First-principles data

non-crystalline InGaZnO4 with 6.9 surface OH groups per square nanometer, reaction O-H* + Hf(MeCp)2Me(OMe) → O-Hf(MeCp)2(OMe)* + CH4 (Hf(MeCp)2Me(OMe) = methoxo(methyl)bis(methylcyclopentadienyl)hafnium), 1.16 nm² supercell, gas pressure 10 Pa by transition-state theory on optB88-vdW//r2SCAN+rVV10 (remark: r2SCAN+rVV10 missed its lab check on sticking probabilities; one patch of a glass that a learned potential made; the slab has a lower form) => base-10 logarithm of the per-site net rate in s⁻¹ at 150 °C, assuming no competing reactions 4.1, base-10 logarithm of the per-site net rate in s⁻¹ at 250 °C, assuming no competing reactions 4.1, base-10 logarithm of the per-site net rate in s⁻¹ at 350 °C, assuming no competing reactions 3.6, base-10 logarithm of the per-site net rate in s⁻¹ at 450 °C, assuming no competing reactions 2.6
amorphous SiO2 with 4.1 OH per nm², MoO2Cl2 adsorbed on a full inhibitor layer of octylphosphonic acid (bound by OctPO3H2 + OH* → PC8H18O3* + H2O; 4.1 per nm²), less one molecule per cell,, 1.45 nm² cell by r2SCAN+rVV10 (remark: not checked against measurements; one patch of a glass that a learned potential made; the reference layer relaxed to a lower form; the slab has a lower form) => E_ads of the molecule (negative = bound) -0.42 eV
amorphous RuO2 film on Ru(0001) bearing 3.8 OH/nm² (model of the native oxide on Ru), reaction [C4H9S]* + MoCl5 → Cl* + [C4H9S]MoCl4 at a full inhibitor layer of butanethiol (bound by BuSH + OH* → C4H9S* + H2O; 3.8 per nm²), 1.57 nm² supercell, gas pressure 10 Pa by transition-state theory on r2SCAN+rVV10 (remark: not checked against measurements; an unconfirmed saddle; one patch of a glass that a learned potential made; with estimated vibrations) => log10 of the reaction probability at 400 °C -0.7
clean CoSi2(111) surface with Si-Co-Si trilayer termination, reaction MoCl5 → MoCl4* + Cl* at a full inhibitor layer of butanethiol (bound by BuSH → C4H9S* + H*; 3.6 per nm²), 1.10 nm² supercell, gas pressure 10 Pa by transition-state theory on optB88-vdW//r2SCAN+rVV10 (remark: not checked against measurements; each molecule is taken to wait as the bound ion; from a constrained structure, not a true saddle; the adsorbed precursor is ionized, so this holds only at about one per cell; with estimated vibrations) => Ea(from adsorbed state, 400 °C) in the Arrhenius rate law 0.34 eV, log10[k(400 °C)/s⁻¹] for the adsorbed precursor state reacting 8.6, log10(forward TOF / s⁻¹) at 400 °C, without the back reaction 4.1
bare Cu(100), reaction Hf(NMe2)4 → C8H23HfN4* + H* (by C-H scission; Hf(NMe2)4 = tetrakis(dimethylamido)hafnium) at a full inhibitor layer of aniline (bound by aniline → C6H6N* + ½ H2; 3.9 per nm²), less one molecule per cell,, 1.01 nm² cell, gas at 10 Pa by transition-state theory on r2SCAN+rVV10 (remark: not checked against measurements; a product has no bond to the surface, and might desorb; assumes that the H is carried off; from a constrained structure, not a true saddle; the inhibitors move aside, over an unknown barrier; with estimated vibrations) => base-10 logarithm of the per-site net rate in s⁻¹ at 150 °C, assuming no competing reactions -8.6, base-10 logarithm of the per-site net rate in s⁻¹ at 250 °C, assuming no competing reactions -8.0, base-10 logarithm of the per-site net rate in s⁻¹ at 350 °C, assuming no competing reactions -7.6
(0001) surface of β-Si3N4 bearing 6.0 Si-H bonds and 6.0 NH groups per square nanometer, MoCl5 adsorbed, 1.50 nm² supercell, gas pressure 10 Pa by transition-state theory on optB88-vdW//r2SCAN+rVV10 (remark: not checked against measurements; includes a rearrangement of the surface; the adsorbed molecule has a nearly broken bond) => common logarithm of the fraction of sites occupied by the intact molecule at equilibrium at 250 °C, disregarding reactions -10.1
hydroxylated w-ZnO(0001) with 5.6 bridging OH nm⁻², tricarbonyl(trimethylenemethane)ruthenium adsorbed on a full inhibitor layer of (dimethylamino)trimethylsilane (bound by SiMe3(NMe2) + H* → SiC3H9* + C2H7N; 2.8 per nm²), 1.44 nm² supercell by HSE06-D3(BJ)//r2SCAN+rVV10 (remark: not checked against measurements; the polar slab has an unscreened field) => E_ads of the molecule (negative = bound) -0.41 eV
non-crystalline HfO2 with 6.7 surface OH groups per square nanometer, reaction O-[C6H12BO2]* + HfCl4 → O-HfCl3* + [C6H12BO2]Cl at a full inhibitor layer of pinacolborane (bound by HBpin + H* → BC6H12O2* + H2; 3.3 per nm²), 1.19 nm² supercell, gas pressure 10 Pa by transition-state theory on ωB97M-V//r2SCAN+rVV10 (remark: not checked against measurements; a surface atom is drawn up, over an unknown barrier; an unconfirmed saddle; includes a rearrangement of the surface; one patch of a glass that a learned potential made; other bonds change too; the top may be a constrained point on the way into the layer; with estimated vibrations) => base-10 logarithm of the per-site net rate in s⁻¹ at 150 °C, assuming no competing reactions -12.9, base-10 logarithm of the per-site net rate in s⁻¹ at 250 °C, assuming no competing reactions -10.7, base-10 logarithm of the per-site net rate in s⁻¹ at 350 °C, assuming no competing reactions -9.1
bare WC(0001) with W termination, reaction HfCl4 → HfCl3* + Cl* at a full inhibitor layer of aniline (bound by aniline → C6H6N* + ½ H2; 3.4 per nm²), less one molecule per cell,, 0.88 nm² supercell by rev-vdW-DF2//r2SCAN+rVV10 (remark: not checked against measurements; from a constrained structure, not a true saddle; the layer has a lower form) => ETS relative to the separated reactants -2.17 eV
bare W(110), reaction MoO2(acac)2 → MoO(acac)2* + O* (MoO2(acac)2 = bis(acetylacetonato)dioxomolybdenum) at a full inhibitor layer of acetic acid (bound by AcOH → C2H3O2* + ½ H2; 7.4 per nm²), less one molecule per cell,, 1.48 nm² cell, gas at 10 Pa by transition-state theory on rev-vdW-DF2//r2SCAN+rVV10 (remark: not checked against measurements; from a constrained structure, not a true saddle; its electronic state is in doubt; the inhibitors move aside, over an unknown barrier; with estimated vibrations) => Ea(from adsorbed state, 250 °C) in the Arrhenius rate law 1.67 eV, log10[k(250 °C)/s⁻¹] for the adsorbed precursor state reacting -7.0, log10 of the rate constant of the reverse reaction in s⁻¹ at 250 °C -5.6, log10(forward TOF / s⁻¹) at 250 °C, without the back reaction -16.5
clean Ru(0001) slab versus a β-Si3N4(0001) slab with mixed termination (6.0 OH + 6.0 NH per nm²), initial uptake of tris(acetylacetonato)ruthenium with no inhibitor, p_precursor = 10 Pa by transition-state theory on r2SCAN+rVV10 (no better than guessing on published processes) (remark: this method missed its lab check on sticking probabilities; first steps on ideal surfaces, not a film's selectivity; the slab has a lower form; this approach missed its lab check on selectivity; uptake on Ru(0001) may be too high; uptake on hydroxylated Si3N4 may be too high) => log₁₀(r(Ru(0001))/r(hydroxylated Si3N4)), T = 150 °C 9.7, log₁₀(r(Ru(0001))/r(hydroxylated Si3N4)), T = 250 °C 9.4, log₁₀(r(Ru(0001))/r(hydroxylated Si3N4)), T = 350 °C 9.1
bare Ru(10-10), reaction MoCl5 → MoCl4* + Cl* at a full inhibitor layer of aniline (bound by aniline → C6H6N* + ½ H2; 3.3 per nm²), 0.92 nm² cell, gas at 10 Pa by transition-state theory on optB88-vdW//r2SCAN+rVV10 (remark: not checked against measurements; each molecule is taken to wait as the bound ion; its electronic state is in doubt; r2SCAN+rVV10's magnetism here may be an artefact; the adsorbed precursor is ionized, so this holds only at about one per cell; the inhibitors move aside, over an unknown barrier; the product can fall back, so it assumes a further step that takes 1 s; with estimated vibrations) => base-10 logarithm of the per-site net rate in s⁻¹ at 250 °C, assuming no competing reactions -11.3, base-10 logarithm of the per-site net rate in s⁻¹ at 400 °C, assuming no competing reactions -9.5, base-10 logarithm of the per-site net rate in s⁻¹ at 550 °C, assuming no competing reactions -10.3
bare (100) face of TiN, reaction [C6H5O]* + MoCl5 → Cl* + [C6H5O]MoCl4 at a full inhibitor layer of phenol (bound by phenol → C6H5O* + ½ H2; 5.6 per nm²), less one molecule per cell,, 1.78 nm² supercell, gas pressure 10 Pa by transition-state theory on r2SCAN+rVV10 (remark: not checked against measurements; each molecule is taken to wait as the bound ion; from a constrained structure, not a true saddle; its electronic state is in doubt; the adsorbed precursor is ionized, so this holds only at about one per cell; the top may be a constrained point on the way into the layer; with estimated vibrations) => base-10 logarithm of the per-site net rate in s⁻¹ at 250 °C, assuming no competing reactions -4.1, base-10 logarithm of the per-site net rate in s⁻¹ at 400 °C, assuming no competing reactions -1.0, base-10 logarithm of the per-site net rate in s⁻¹ at 550 °C, assuming no competing reactions -0.8
GaN(0001), with OH on three in four of the top Ga atoms and H2O on the rest, reaction O-H* + Ru(tmm)(CO)3 → O-Ru(CO)3(tmm·H)* (Ru(tmm)(CO)3 = tricarbonyl(trimethylenemethane)ruthenium), 1.05 nm² cell by optB88-vdW//r2SCAN+rVV10 (remark: r2SCAN+rVV10 missed its lab check on barriers; other bonds change too; the polar slab has an unscreened field; the slab has a lower form) => reaction barrier from the adsorbed state 1.28 eV, ETS relative to the separated reactants 0.67 eV
native cobalt oxide, modelled as wurtzite CoO(0001) with 5.7 bridging OH/nm², reaction O-H* + Hf(NMe2)4 → O-Hf(NMe2)3* + HNMe2 (Hf(NMe2)4 = tetrakis(dimethylamido)hafnium) at a full inhibitor layer of bis(dimethylamino)dimethylsilane (bound by SiMe2(NMe2)2 + H* → SiC4H12N* + C2H7N; 2.8 per nm²), 1.40 nm² supercell, gas pressure 10 Pa by transition-state theory on rev-vdW-DF2//r2SCAN+rVV10 (remark: not checked against measurements; from a constrained structure, not a true saddle; the final products' energy is unknown; this method nearly closes the oxide's gap; with estimated vibrations) => base-10 logarithm of the per-site net rate in s⁻¹ at 150 °C, assuming no competing reactions -68.8, base-10 logarithm of the per-site net rate in s⁻¹ at 250 °C, assuming no competing reactions -56.7, base-10 logarithm of the per-site net rate in s⁻¹ at 350 °C, assuming no competing reactions -48.4
distorted bare cubic TaN(100) surface, reaction Ru(dmbd)(CO)3 → Ru(dmbd)(CO)2* + CO* (Ru(dmbd)(CO)3 = tricarbonyl(2,3-dimethylbutadiene)ruthenium), 1.54 nm² supercell by rev-vdW-DF2//r2SCAN+rVV10 (remark: r2SCAN+rVV10 missed its lab check on barriers; a lower path may exist; a structure isn't fully relaxed; an unconfirmed saddle; its electronic state is in doubt; the ideal slab's distortion is peculiar to this cell) => ETS relative to the separated reactants -1.95 eV
clean NiSi(010) facet (space group No. 62 in the Pnma setting, shortest lattice vector b), reaction Hf(NMe2)4 → C8H23HfN4* + H* (by C-H scission; Hf(NMe2)4 = tetrakis(dimethylamido)hafnium) at a full inhibitor layer of aniline (bound by aniline → C6H6N* + H*; 2.7 per nm²), 1.13 nm² supercell, gas pressure 10 Pa by transition-state theory on r2SCAN+rVV10 (remark: not checked against measurements; the slab has a lower form; with estimated vibrations) => log10 of the first-order pre-exponential factor for reaction of the adsorbed species in s⁻¹ at 250 °C 7.0, log10[k(250 °C)/s⁻¹] for the adsorbed precursor state reacting -7.0
pristine Mo(110), reaction C6H5* + H2 → C6H6 + H* at a full inhibitor layer of C6H6 (bound by C6H6 → C6H5* + ½ H2; 2.6 per nm²), 1.54 nm² supercell, gas pressure 10 Pa by transition-state theory on r2SCAN+rVV10 (remark: this method missed its lab check on layers' densities and losses) => Arrhenius-form activation energy for release of the gaseous product from the surface at 250 °C 2.32 eV, log10 of the pre-exponential factor for product desorption in s⁻¹ at 250 °C 17.4, base-10 logarithm of the product desorption rate constant in s⁻¹ at 250 °C -5.0
amorphous MoO3 with 4.1 OH per nm² (a model of molybdenum's native oxide), reaction RuCp2 → Ru(C5H5)* + C5H5* (RuCp2 = bis(cyclopentadienyl)ruthenium), 1.46 nm² cell, gas at 10 Pa by transition-state theory on HSE06-D3(BJ)//r2SCAN+rVV10 (remark: r2SCAN+rVV10 missed its lab check on sticking probabilities; a higher saddle may lie on the way; a lower path may exist; a structure isn't fully relaxed; an electron probably moves on adsorption; its electronic state is in doubt; one patch of a glass that a learned potential made; the adsorbed molecule is an ion; the path was followed in a higher electronic state; the saddle covers only part of the step; with estimated vibrations) => log10[k(250 °C)/s⁻¹] for the adsorbed precursor state reacting -23.3
hydroxylated monoclinic ZrO2(-111) (4.5 bridging OH per nm²) bearing the product of O-H* + MoOF4 → O-MoOF3* + HF, reaction MoOF3* + H2 → MoHF3(OH)*, 1.33 nm² supercell by optB88-vdW//r2SCAN+rVV10 (remark: not checked against measurements) => ETS relative to the separated reactants 1.40 eV, ΔE_rxn (separated reactants → adsorbed products) 0.26 eV
bare (100) face of TiC, reaction MoOCl4 → MoOCl3* + Cl*, 1.21 nm² supercell by RPBE//r2SCAN+rVV10 (remark: r2SCAN+rVV10 missed its lab check on barriers) => reaction barrier from the adsorbed state 0.58 eV, ETS relative to the separated reactants -1.05 eV
Si(100)-(2×1):Cl with one Cl per dimer atom, reaction Cl* + Si3H8 → SiH3* + SiH2(SiH3)Cl, 1.18 nm² supercell by r2SCAN+rVV10 (remark: not checked against measurements; other bonds change too) => ΔE_rxn (separated reactants → adsorbed products) -0.52 eV, ΔEr for non-interacting reactants going to non-interacting products -0.23 eV, energy of desorption of the volatile product 0.29 eV
a-Al2O3 (F coverage: 7.2 nm⁻²), tetrakis(tert-butoxo)hafnium adsorbed, 2.22 nm² supercell, gas pressure 10 Pa by transition-state theory on optB88-vdW//r2SCAN+rVV10 (remark: not checked against measurements; includes a rearrangement of the surface; one patch of a glass that a learned potential made; the slab has a lower form) => common logarithm of the fraction of sites occupied by the intact molecule at equilibrium at 250 °C, disregarding reactions 0.0
pristine Rh(111), reaction Hf(NMe2)4 → C8H23HfN4* + H* (by C-H scission; Hf(NMe2)4 = tetrakis(dimethylamido)hafnium) at a full inhibitor layer of butanethiol (bound by BuSH → C4H9S* + ½ H2; 7.0 per nm²), less one molecule per cell,, 0.99 nm² supercell, gas pressure 10 Pa by transition-state theory on rev-vdW-DF2//r2SCAN+rVV10 (remark: not checked against measurements; a surface atom is drawn up, over an unknown barrier; from a constrained structure, not a true saddle; its electronic state is in doubt; r2SCAN+rVV10's magnetism here may be an artefact; the reference layer relaxed to a lower form; with estimated vibrations) => log10[k(250 °C)/s⁻¹] for the adsorbed precursor state reacting -32.4
hydroxylated hexagonal La2O3(0001) (10.0 OH/nm²), reaction O-H* + Ru(dmbd)(CO)3 → O-Ru(CO)3(dmbd·H)* (Ru(dmbd)(CO)3 = tricarbonyl(2,3-dimethylbutadiene)ruthenium), 1.20 nm² supercell, gas pressure 10 Pa by transition-state theory on HSE06-D3(BJ)//r2SCAN+rVV10 (remark: r2SCAN+rVV10 missed its lab check on sticking probabilities; a lower path may exist; other bonds change too; the slab has a lower form; the surface has many forms, and lower ones may exist; with estimated vibrations) => log10[k(250 °C)/s⁻¹] for the adsorbed precursor state reacting -5.0
hydroxylated rutile SnO2(110) carrying 4.7 terminal OH per nm² and 4.7 bridging OH per nm², reaction O-[C3H9Si]* + Ru(EtCp)2 → O-Ru(EtCp)* + [C3H9Si]EtCp (Ru(EtCp)2 = bis(ethylcyclopentadienyl)ruthenium) at a full inhibitor layer of (dimethylamino)trimethylsilane (bound by SiMe3(NMe2) + H* → SiC3H9* + C2H7N; 2.3 per nm²), less one molecule per cell,, 1.29 nm² supercell by rev-vdW-DF2//r2SCAN+rVV10 (remark: not checked against measurements; a product has no bond to the surface, and might desorb; may be too low, as electrons probably enter the slab's coarsely sampled conduction band; other bonds change too; sensitive to the slab's thickness) => ΔEr for non-interacting reactants going to non-interacting products 3.86 eV